r²SCAN-D4//ωB97X-D3(BJ) run on the gas-phase dissociative electron attachment e⁻ + SiEtCl2 → SiCl2 + C2H5⁻ (remark: not checked against measurements) finished: thermochemical onset at 0 K = 2.39 eV
DFT (r2SCAN) run on zinc-blende SiGe (space group F-43m), Nb(Si) center, an ordered alloy, net spin 0 μB at charge +1 and 1 μB at charge 0 (remark: one charge would lose its carrier to a band) finished: configuration-coordinate difference ΔQ between the q = +1 and q = 0 equilibrium geometries = 10.91 amu^½ Å, largest single-atom relaxation between charge states +1 and 0 = 0.88 angstrom
hybrid DFT (HSE06) run on α-quartz SiO2 (space group P3221), Pt(i) center, charge +1, spin 1/2, about C2 symmetry, nucleus: O with 2 Si at 1.63 to 1.64 Å, 2.52 Å from the atom with the most spin, mean of 2 alike finished: isotropic ¹⁷O hyperfine constant A_iso = -32.5 MHz, anisotropic ¹⁷O hyperfine coupling constant b (A∥ = a + 2b) = -8.59 MHz, CQ(¹⁷O) = -5.30 MHz, asymmetry parameter of the electric-field-gradient (EFG) tensor = 0.28, spin density integrated over the atom's Voronoi cell = 0.055 electrons, net s-electron spin within the atom's projector augmented-wave sphere = 0.004 electrons
r²SCAN+rVV10 run on amorphous Al2O3 with 7.2 OH per nm², tetrakis(dimethylamido)molybdenum adsorbed on a full inhibitor layer of acetylacetone (enol) (bound by Hacac + OH* → C5H7O2* + H2O; 3.6 per nm²), less one molecule per cell,, 1.11 nm² cell (remark: one patch of a glass that a learned potential made; the slab has a lower form) finished: shortest distance from the molecule's Mo to an inhibitor's H = 3.11 angstrom, z(Mo, precursor) − z(top heavy atom, undisturbed layer) = 1.1 angstrom, net charge of the adsorbed molecule by Bader charge analysis = 0.02 e
PBEsol on rescaled r²SCAN geometries run on Mo (space group Im-3m), free-standing 1.42 nm thick (100) film, 9 atomic layers, 300 K, current along [001] (remark: not checked against measurements) finished: Sharvin conductance per width GSh/W at a Fermi-level offset of -0.2 eV = 16.1 G₀/nm, Sharvin conductance per width GSh/W at a Fermi-level offset of -0.1 eV = 16.4 G₀/nm, Sharvin conductance per width GSh/W at a Fermi-level offset of +0.1 eV = 18.7 G₀/nm, Sharvin conductance per width GSh/W at a Fermi-level offset of +0.2 eV = 17.9 G₀/nm
binary-encounter-Bethe (BEB) theory on Hartree-Fock orbitals with an ωB97M-V threshold run on gaseous Ta(NMe2)3, name: tris(dimethylamido)tantalum (remark: not checked against measurements; Hartree-Fock's electronic state may differ from DFT's) finished: maximum total ionisation cross section by electron impact = 29.7 Å², electron energy at which the ionization cross section peaks = 71 eV
rev-vdW-DF2 run on substitutional B on the Si site 2.8 Å below the Si/Ti-terminated C54-TiSi2(131) surface, axes a < b < c finished: B height above the topmost atoms of the clean surface = -2.88 angstrom, B displacement from the ideal lattice site = 0.07 angstrom, distance between B and the closest Si atom = 2.17 angstrom, distance between B and the closest Ti atom = 2.47 angstrom, AIM atomic charge q_B = -0.97 e, largest shift in a host atom's position = 0.50 angstrom
r²SCAN+rVV10//rev-vdW-DF2 run on the reaction HCHO* → CH2* + O* on Al/Rh-terminated RhAl(110) (remark: not checked against measurements) finished: reaction energy relative to isolated adsorbed species, without coadsorbate interactions = -0.46 eV
r²SCAN + T-matrix and Boltzmann transport run on cubic diamond (C), Au(C) center, neutral, 3 unpaired electrons, 1e20 defects/cm³ (remark: this method missed its lab check; leaves out scattering by the defect's spin or reorientation) finished: average phonon-defect relaxation rate 1/τ at 4 THz, mass mismatch only = 34 ns⁻¹, average phonon-defect relaxation rate 1/τ at 6 THz, mass mismatch only = 1600 ns⁻¹, average phonon-defect relaxation rate 1/τ at 8 THz, mass mismatch only = 210 ns⁻¹, average phonon-defect relaxation rate 1/τ at 12 THz, mass mismatch only = 72 ns⁻¹, average phonon-defect relaxation rate 1/τ at 16 THz, mass mismatch only = 53 ns⁻¹, average phonon-defect relaxation rate 1/τ at 24 THz, mass mismatch only = 76 ns⁻¹
PBEsol on HSE06 geometries run on wurtzite ZnO, F(O)–N(O) complex, charge +1, spin 1/2, about Cs symmetry, nucleus: O with 4 Zn at 1.97 to 1.99 Å, 3.16 Å from the atom with the most spin, mean of 2 alike finished: isotropic ¹⁷O hyperfine constant A_iso = -8.34 MHz, anisotropic ¹⁷O hyperfine coupling constant b (A∥ = a + 2b) = -9.46 MHz, CQ(¹⁷O) = -0.88 MHz, spin density integrated over the atom's Voronoi cell = 0.057 electrons
PBE0-D3(BJ)/SMD//B3LYP-D4 run on Si-C bond breaking by NH2O⁻ in the water-solvated Si(OH)3-CH3 cluster model of a low-permittivity organosilicate, 3 further explicit waters, etchant at 1 mol/L, associative path (remark: this method missed its lab check; B3LYP-D4 and ωB97M-V disagree, so the saddle may be misplaced) finished: ΔG‡(25 °C, largest rise from reactants or any earlier minimum) = 144.2 kJ mol⁻¹, log10(k_Eyring/s⁻¹) per bond at 25 °C with 1 mol/L etchant = -12.5
r²SCAN+rVV10 run on pseudomorphic Rh film on Au(100) (remark: this method missed its lab check on wetting) finished: incremental formation energy per atom of layer 1 vs. unstrained bulk metal (negative values indicate wetting) = 1.20 eV, energy change per atom on transferring metal from its unstrained bulk to monolayer 2 = -0.13 eV, energy change per atom on transferring metal from its unstrained bulk to monolayer 3 = 0.28 eV, γ(1 ML/substrate) − γ(bare substrate), with μ_metal = E_bulk = 2.29 J m⁻², per-atom atomization energy of the first adsorbed monolayer, to free atoms and the bare substrate = 4.58 eV, burial energy per atom of the first monolayer, below the substrate's top layer = -0.68 eV
r²SCAN-D4/SMD//B3LYP-D4 run on Si-O bond breaking by acid hydrolysis (H3O⁺, aqueous) in the Si(OSiH3)2(CH3)-OSiH3 cluster model of a low-dielectric-constant organosilicate, 3 further explicit waters, etchant at 1 mol/L, associative path (remark: this method missed its lab check; probably too high, as the hydronium must stay beside the bond) finished: free energy of the pre-reaction complex with respect to the isolated reactants at 25 °C = 40.0 kJ mol⁻¹, ΔG‡(TS1) vs. separated reactants (Si–O formation + H transfer, 25 °C) = 95.1 kJ mol⁻¹, Gibbs free energy of the intermediate (adduct) relative to the separated reactants at 25 °C = 87.4 kJ mol⁻¹, Gibbs free energy of TS2 (Si–O bond cleavage) relative to the separated reactants at 25 °C = 93.2 kJ mol⁻¹, relative Gibbs energy of the post-reaction complex (25 °C, separated reactants as zero) = 55.9 kJ mol⁻¹
HSE06 on r²SCAN geometries run on non-crystalline In-Ga oxide of metal composition In:Ga = 3:1, In atom (bonded to 5 O; to 6 O without the defect; 2.65 Å from the defect) at an O vacancy (charge 0; the missing O was bonded to 2 In and 2 Ga; nearest metals Ga at 1.8 Å, In at 1.9 Å, Ga at 2.2 Å, In at 2.7 Å and Ga at 3.3 Å) (remark: such values missed their lab check, which had only other elements; a learned potential made the glass; it may ionize in a larger cell) finished: ¹¹⁵In quadrupole coupling C_Q (eQV_zz/h) = 276 MHz
RPBE on rescaled r²SCAN geometries run on Ta (space group Im-3m), freestanding 2.34-nm-thick (110)-oriented thin film, 10 atomic layers (remark: not checked against measurements) finished: formation energy per atom relative to the parent bulk crystal at 0 K = 0.219 eV per atom, surface excess energy based on nominal area at 0 K = 2.22 J m⁻²
ωB97M-V//PBE0-D3(BJ) run on gas-phase reaction Ta(O)Et3 → Ta(O)HEt2 + C2H4 (remark: not checked against measurements) finished: enthalpy of reaction at 298 K = 124.5 kJ mol⁻¹, ΔGr at 298 K and 1 bar = 84 kJ mol⁻¹, ΔGr at 500 K and 1 bar = 54 kJ mol⁻¹, ΔGr at 700 K and 1 bar = 24 kJ mol⁻¹
DFT (r2SCAN) run on amorphous 2:1:1 indium-gallium-zinc oxide, Ga atom (bonded to 5 O; 3.65 Å from the defect) at interstitial H (charge +1; as a hydroxyl; nearest metals Ga at 2.5 Å, Zn at 2.6 Å, In at 2.7 Å, Zn at 2.8 Å and In at 3.0 Å) (remark: not checked against measurements; a learned potential made the glass; includes a lasting rearrangement of the glass; without the cell's charged background, about 0.2 eV higher per unit of positive charge; with the core hole its sign may differ) finished: Ga 1s BE shift (initial state only) vs. mean Ga BE of the defect-free film = 0.54 eV, initial-state ΔBE(Ga 1s) vs. the same atom without the defect = 0.21 eV
DFT (PBEsol) run on single adsorbed molybdenum atom on (100)-oriented copper strained 1.5% in biaxial tension (remark: not checked against measurements) finished: hopping barrier along the easiest diffusion direction = 0.613 eV, adatom–substrate atom exchange barrier = 0.564 eV
ωB97M-V//ωB97X-D3(BJ) run on gas-phase dissociation AlMe(NMe2)2⁻ → AlMe(NMe2) + NMe2⁻ (remark: not checked against measurements; the ion is at best metastable) finished: energy change on dissociation at 0 K = 3.19 eV
DFT (r2SCAN) run on wurtzite-structure GaN with 25% of its cation sites occupied by Gd, stress-free, one quasi-random Ga36Gd12N48 cell (remark: not checked against measurements) finished: cell length a = 3.355 angstrom, cell length c = 5.320 angstrom
HSE06 ΔSCF run on HfO2/SiO2 dielectric stack on the (001) surface of Si0.75Ge0.25 constrained in plane to the Si lattice constant, Si atom (bonded to 1 P at 2.29 Å, 2 Si at 2.37 to 2.38 Å and 1 Ge at 2.40 Å; bonded to the added P; 1.8 Å into the Si0.75Ge0.25 from the Si0.75Ge0.25/SiO2 interface at the channel's upper face) at a Si dangling bond (backed by one Ge, one O and one Si) with P in place of the Si (charge 0; 0.5 Å into the Si0.75Ge0.25 from the Si0.75Ge0.25/SiO2 interface at the channel's upper face) in a stack (remark: atoms' shifts narrowly missed their lab check; one small model of the interface; the alloy is an ordered stand-in; the frozen core made Si's shifts 12% too large in test molecules) finished: Si 2p binding energy shift with respect to the same atom without the defect = 0.26 eV
ωB97X-D3(BJ) run on gaseous B(CF3), name: (trifluoromethyl)boron finished: Hirshfeld charge on B = 0.10 e, Hirshfeld charge on the CF₃ group = -0.10 e
ωB97M-V/SMD//B3LYP-D4 run on the aqueous cleavage of the Si-Si bond of Si(SiH3)F2-SiH3 (a cluster model of silicon) by HCl, 3 further explicit waters, etchant at 1 mol/L, its parts already together, associative path (remark: this method missed its lab check) finished: gas-phase electronic contribution to the activation free energy at 25 °C = 96.4 kJ mol⁻¹, continuum solvation contribution to ΔG‡ at 25 °C = -21.4 kJ mol⁻¹, ZPE correction to the activation free energy at 25 °C = -9.7 kJ mol⁻¹, thermal contribution to the activation enthalpy (excluding zero-point energy) at 25 °C = 4.5 kJ mol⁻¹, -TΔS term in the Gibbs free energy barrier at 25 °C = 42.9 kJ mol⁻¹
transition-state theory on optB88-vdW//r²SCAN+rVV10 run on amorphous HfO2 surface with an OH density of 6.7 nm⁻², reaction O-H* + Hf(OtBu)4 → O-Hf(OtBu)3* + tBuOH (Hf(OtBu)4 = tetrakis(tert-butoxo)hafnium) at a full inhibitor layer of butylphosphonic acid (bound by BuPO3H2 + OH* → PC4H10O3* + H2O; 3.3 per nm²), less one molecule per cell,, 1.19 nm² cell, gas at 10 Pa (remark: not checked against measurements; a surface atom is drawn up, over an unknown barrier; an unconfirmed saddle; crowded by its periodic images; one patch of a glass that a learned potential made; with estimated vibrations) finished: kB T² d ln k/dT for the reaction from the adsorbed state at 250 °C = 0.84 eV, common logarithm of the forward reaction rate coefficient (per second, from the adsorbed state) at 250 °C = 4.2
r²SCAN+rVV10//rev-vdW-DF2 run on elementary step SiCl2N(CH3)2* + * → N(CH3)2* + SiCl2* on Si-terminated CoSi2(111) (remark: the same calculation in rev-vdW-DF2 missed its lab check) finished: transition-state energy relative to the adsorbed reactant = 0.83 eV
DFT (r2SCAN) run on Al (space group Fm-3m), Mn(Al) center, 108-site supercell finished: μ(Mn) = 3.26 Bohr magnetons
harmonic transition-state theory on optB88-vdW//rev-vdW-DF2 run on the reaction CHCHCHC* → CCHCHC* + H* on Al/Ni-terminated NiAl(110) (remark: the same calculation in rev-vdW-DF2 missed its lab check on barriers) finished: log10(kf/s⁻¹) at 200 °C = 5.5, log10(kf/s⁻¹) at 300 °C = 6.9, log10(kf/s⁻¹) at 400 °C = 7.9, log10 of the reverse reaction rate per site in s⁻¹ at unit coverages and 300 °C = 9.0
rev-vdW-DF2//r²SCAN+rVV10 run on SiCl4 on clean α-MoO3(010), coverage 0.77 per nm², intact (remark: not checked against measurements) finished: adsorption energy E_ads (negative = exothermic) = -0.26 eV
r²SCAN on r²SCAN+rVV10 geometries run on pristine p(2×2)-reconstructed Si(100) with buckled dimers, C atom (in C2H6N; bonded to 3 H and N; one of 2 alike) of reacted Ta(NMe2)5 (split into C6H18N3Ta (on Si) and 2 × C2H6N (on Si)), coverage 0.85 per nm² (remark: other products may be lower) finished: atoms-in-molecules (AIM) charge on C in the ground state = 0.33 e, Bader atomic charge q(C) in the core-hole final state, hole charge counted = -0.77 e, increase in the adsorbate's Bader electron population with the core hole (an overestimate of the charge transfer) = 0.14, range of initial-state C 1s core-level shifts among like atoms (max − min) = 0.29 eV
rev-vdW-DF2 run on CH3C(C)N(ads) on Co(0001) finished: Bader charge on the adsorbate (net) = -1.08 e, work-function difference between the surface with and without the adsorbate, one adsorbate per 0.85 nm² = -0.55 eV, wavenumber of the stiffest harmonic adsorbate mode = 3032 cm⁻¹
scalar-relativistic MP2 run on an isolated pair of neutral F and Sc atoms, lowest electronic state found, relative to the separate atoms (remark: not checked against measurements) finished: interatomic potential at 0.9 Å = 47.74 eV, interatomic potential at 1 Å = 28.15 eV, interatomic potential at 1.1 Å = 15.48 eV, interatomic potential at 1.2 Å = 6.876 eV, interatomic potential at 1.3 Å = 1.123 eV, interatomic potential at 1.4 Å = -2.534 eV
ωB97M-V/SMD//B3LYP-D4 run on the intermediate in the aqueous cleavage of the Si-C bond of Si(OH)3-CH2SiH3 (a cluster model of SiC or SiCO) by F⁻, no further explicit waters, etchant at 1 mol/L, associative path; at this point: adduct finished: Wiberg bond order (WBO) of the silicon–carbon bond to the leaving group = 0.71, intrinsic atomic orbital partial charge on the central silicon atom = 1.82 e, leaving-carbon IAO charge = -1.12 e, Wiberg bond order of the new Si–F bond = 0.42